Computed values

| Crystal | Symmetry | System | Functional | Remark | Result |
|---|---|---|---|---|---|
| tetragonal germanium dioxide | - | vanadium incorporated on the Ge sublattice, charge +1, atom: O with 1 V at 1.85 Å and 2 Ge at 1.92 to 1.95 Å, 1.9 Å from the defect | r2SCAN ΔSCF | such values missed their lab check | initial-state contribution to the O 1s core-level shift relative to the perfect crystal 0.81 eV |
| oxygen vacancy (V_O) in the vicinity of the HfO₂/Si(001) interface | - | 1.0 Å into the amorphous HfO2 from interface 2, the lower (001) face of Si against HfO2, total charge 0, reaction: the O vacancy + H2 → 2 H on its cations | HISS | one path at one site in one model; the H2 is bound to the site; may include a change elsewhere in the stack; not checked against measurements | forward barrier height 0.11 eV; back-reaction barrier, E_b,rev 1.51 eV; E_FS − E_IS -1.40 eV |
| SiH₂Cl₂* → SiH₂Cl* + Cl* on Si-terminated C54-TiSi₂(111) with 15.4 F/nm² preadsorbed | - | supercell area of 1.36 nm² | optB88-vdW//rev-vdW-DF2 | the same calculation in rev-vdW-DF2 missed its lab check on clean surfaces' barriers; the layer has a lower arrangement that the search missed; the surface itself rearranges; counts from the reactant's rearranged layer; may include a further rebuilding of the surface | transition-state energy referenced to the vapor-phase reactant 1.16 eV |
| aqueous-phase scission of the silicon–germanium bond in Si(OH)₃-Ge(SiH₃)₃ (a molecular model for SiGe) by the HF₂⁻ ion | - | associative pathway, 3 additional explicit waters, etchant concentration 1 mol/L | LC-ωPBE-D3(BJ)/SMD//B3LYP-D4 | this method missed its lab check | Gibbs free energy of the reactant complex relative to the separated reactants at 25 °C 14.4 kJ/mol; ΔG_TS1 referenced to the separate reactants (Si–F bond making and H transfer, T = 25 °C) 55.4 kJ/mol; ΔG(INT1, adduct) at 25 °C relative to separated reactants 30.3 kJ/mol; Gibbs free energy change at 25 °C from the separated reactants to the second intermediate, with the bond broken and a new group bonded to the central atom 11.3 kJ/mol; TS3 free energy referenced to the free reactants (H transfer, 25 °C) 29.4 kJ/mol; G(product complex) − G(separated reactants) at 25 °C -74.9 kJ/mol |
| reaction 2 Ni(acac)2(g) + 7 Al(CH3)3(g) → Ni2Al3(s) + 4 Al(acac)(CH3)2(g) + 13/4 C2H4(g) + 13/2 CH4(g) | - | acac: acetylacetonate | r2SCAN+rVV10//rev-vdW-DF2 | this method missed its lab check, putting depositions too far uphill | ΔE_elec of reaction -13.24 eV; Δ_rG at 200 °C, p_i = 1 bar for every gas -14.55 eV; Δ_rG at 300 °C, p_i = 1 bar for every gas -14.85 eV; Δ_rG at 400 °C, p_i = 1 bar for every gas -15.13 eV |
| OH-terminated amorphous InGaZnO₄ (6.9 OH nm⁻²) | - | F atom (in F4Mo; bonded to Mo) of the adsorbed product of the step O-H* + O-MoF5* → (O)2MoF4* + HF (earlier: MoF6 binds at O-H and loses F as HF), coverage = 0.86/nm2 | r2SCAN on r2SCAN+rVV10 geometries | one small patch, and a learned potential made the glass; the surface is metastable, as it has a lower form; the product may have lower forms | ground-state q_Bader(F) -0.61 e; QTAIM charge of F in the presence of the core hole, including the hole's charge 0.03 e; number of electrons gained by the adsorbate on core-hole formation from Bader analysis, which overestimates the charge transfer 0.33 |
| N vacancy with added H near the interface of Si₃N₄ on the polar faces of GaN | - | 1.5 Å deep in a-Si₃N₄ on Ga-face GaN (0001), interface 1 | HSE | one site in one model; the passivant doesn't stay bonded at the defect; the defect moves or rebonds away from this site | net spin moment, q = 0 0.00 μ_B; minimum bond length at the H atom (H–N bond), charge state 0 1.024 Å; IAO charge of the H atom, charge state 0 0.30 e |
| germanium | Fd3̄m | Ge interstitial at the 90° Shockley partial dislocation, Burgers vector 1/6⟨112⟩, line along ⟨110⟩, glide plane (111), core structure: glide set, with the single-period reconstruction, one defect per 16.1 Å of line | HSE06 on r2SCAN geometries | the same calculation in r2SCAN missed its lab check in Si; may include the metastable core's own relaxation; an electronic state is unsure | dislocation binding energy for a Fermi level 0.04 eV above the valence band maximum, positive if attractive 1.66 eV; dislocation binding energy for a Fermi level 0.61 eV above the valence band maximum, positive if attractive 2.39 eV |
| m-ZrO₂(1̄11) surface, modified from bare by replacing O with 2 F (10.5 nm⁻²) | - | recoil ejection of ZrF from the surface, collective outward-normal kick to ZrF including bridging ligands, 3 Zr-O, 4 Zr-F and 1 F-Zr surface bonds, Zr 4.33 Å below the highest atom, 1.33 nm² cell, 0 K | PBEsol on r2SCAN geometries | not checked against measurements | energy required to fully detach neutral ZrF without re-optimisation of either fragment 21.43 eV |
| amorphous indium gallium zinc oxide with an atomic ratio of In:Ga:Zn = 1:3:2 | - | 12 O atoms (those within 4 Å of the defect) at an O vacancy (charge +2; the missing O was bonded to 2 In, 1 Ga and 1 Zn; nearest metals Zn at 2.2 Å, In at 2.3 Å, In at 2.3 Å, Ga at 2.9 Å and Ga at 3.2 Å) | r²SCAN | not checked against measurements; a learned potential made the glass; without the cell's charged background, about 0.2 eV higher per unit of positive charge | mean initial-state chemical shift in O 1s binding energy with respect to the same sites in the defect-free host 0.36 eV |
| the reaction CH3C(CH2)NC(CH2)NC(CH3)CH3* → CH3C(CH2)NC(CH2)NC(CH2)CH3* + H* on Al/Cu-terminated η2-CuAl(001) (axes b < c < a) | - | - | RPBE//rev-vdW-DF2 | not checked against measurements | ΔE_rxn (species adsorbed separately) 0.04 eV |
| non-crystalline Al₂O₃ carrying 7.2 fluorine atoms per nm² of surface | - | surface Al atom (bonded to F and 4 O, and to F of the adsorbate; 1.9 Å below the adsorbate-free surface's top heavy atom) beside intact adsorbed hexafluorobutadiene, coverage = 0.90/nm2 | HSE06 ΔSCF on r2SCAN+rVV10 geometries | its lab check passed, but had no case like this; one small patch, and a learned potential made the glass; the surface is metastable, as it has a lower form | Al 2p3/2 relative binding energy (substrate line set to zero) 0.88 eV |
| second transition state in the aqueous cleavage of the Si-O bond of Si(OH)3-OC2H5 (a cluster model of deposited SiO2) by water | - | 3 further explicit waters, in pure water, associative path; at this point: 2 H transfers | ωB97M-V/SMD//B3LYP-D4 | - | Si–O(leaving group) Wiberg bond index 0.58; intrinsic atomic orbital partial charge on the central silicon atom 1.86 e; partial charge on the leaving oxygen from intrinsic atomic orbital analysis -0.79 e |
| indium gallium oxide (amorphous, 1 In per 2 Ga) | - | Ga atom (bonded to 4 O at 1.83 to 1.86 Å), defect-free, melt-quenched sample 3 | LAK on r2SCAN geometries | such values missed their lab check; a learned potential made the glass | NQCC C_Q for Ga-71 5.1 MHz |
| cubic aluminum antimonide | - | interstitial Fe atom, defect charge +1, spin moment 3 μ_B, phonon-electron scattering not included | PBEsol (partly with r2SCAN force constants) + T-matrix and Boltzmann transport | the same calculation in r2SCAN missed its lab check on dopants that give free carriers; the defect's scattering is probably a little low; leaves out scattering by the defect's spin or reorientation; sensitive to a small gap between the defect's levels | lattice thermal conductivity κ_L (300 K, 1e17 defects/cm³) 40.7 W m⁻¹ K⁻¹; κ_lat(300 K) at a defect concentration of 1×10¹⁸ cm⁻³ 40.2 W m⁻¹ K⁻¹; lattice thermal conductivity at 300 K for a defect concentration of 1 × 10¹⁹ cm⁻³ 36.1 W m⁻¹ K⁻¹; lattice heat conductivity for 1 × 10²⁰ defects per cubic centimetre at 300 K 22.5 W m⁻¹ K⁻¹; κ_lat(300 K) at a defect concentration of 1×10²¹ cm⁻³ 9.21 W m⁻¹ K⁻¹ |
| Si–O bond cleavage by aqueous OH⁻ in the low-k organosilicate cluster model Si(CH₃)F₂-OSiH₃ | - | associative pathway, 3 additional explicit waters, etchant concentration 1 mol/L | PBE0-D3(BJ)/SMD//B3LYP-D4 | this method missed its lab check | Gibbs free energy of the reactant complex relative to the separated reactants at 25 °C 38.1 kJ/mol; ΔG_TS1 referenced to the separate reactants (Si–O bond making and H transfer, T = 25 °C) 41.8 kJ/mol; free energy ΔG of the reaction intermediate referenced to infinitely separated reactants (adduct, 25 °C) -20.2 kJ/mol; relative free energy of TS2 at 25 °C (Si-O cleavage, separated reactants taken as zero) 23.1 kJ/mol; G(product complex) − G(separated reactants) at 25 °C -15.4 kJ/mol |